Calculated properties

Calculations on TlCdClF2 (P4mm, #99) with r2SCAN+rVV10 yield an electron eff. mass (ab plane) of 0.59 m₀ and an effective mass of electrons along the crystallographic c axis of 0.55 m₀. Calculations on Ag8GaAl4 (Amm2, #38) with r2SCAN yield a worst-axis ρ_0λ of 22.1 ×10⁻¹⁶ Ω m². With r2SCAN, we obtain for EuFeOSe (P4/nmm) a 2p orbital population per O atom (occupied states) of 4.7, a centroid of the occupied O 2p PDOS (E_F = 0) of -3.26 eV, a 4p orbital population per Se atom (occupied states) of 4.7 and a centroid of the occupied Se 4p PDOS (E_F = 0) of -4.11 eV. Calculations on MgNbIr2 (I4/mmm, #139) with r2SCAN yield a perceptual lightness L* of 78, an a* value of -1, a b* (CIELAB color) of -3 and a chroma in the CIE L*a*b* colour space of 3. With r2SCAN+rVV10, we obtain for NaCaHgBi (F-43m, #216) a cell volume per atom of 27.4 Å^3/atom. Calculations on YNiZnGe2 (I-4m2, #119) with r2SCAN yield a 4s orbital population per Ge atom (occupied states) of 1.4, a centroid of the occupied Ge 4s PDOS (E_F = 0) of -9.64 eV, a 4p orbital population per Ge atom (occupied states) of 3.3 and a centroid of the occupied Ge 4p PDOS (E_F = 0) of -3.80 eV. With r2SCAN, we obtain for GdMgGa (P-62m) a worst-axis ρ_0λ of 231 ×10⁻¹⁶ Ω m². With r2SCAN, we obtain for Hf4MnPd3 (P4/mmm, #123) a bulk modulus of 165 GPa. With r2SCAN, we obtain for Y6CoRh5 (Cmmm, #65) a ΔE_f of -0.74 eV atom⁻¹. With r2SCAN, we obtain for BaAuIn2Sn (Imm2, #44) an absorption cross section per unit volume of a small sphere in water from 400 to 700 nm of 16 μm²/μm³ and an absorption cross section per unit volume of a small sphere in water from 700 to 1350 nm of 5.3 μm²/μm³. Calculations on FrCuAu2S2 (C2/m, #12) with r2SCAN+rVV10 yield a calculated E_g^dir of 1.84 eV, a calculated band gap with SOC of 1.35 eV and a calculated SOC-corrected minimum direct gap of 1.73 eV. Calculations on La2CuN2 (I4/mmm, #139) with r2SCAN yield an ε_1 at 633 nm of 5.0 and an imaginary part of the relative permittivity at 633 nm of 5.1.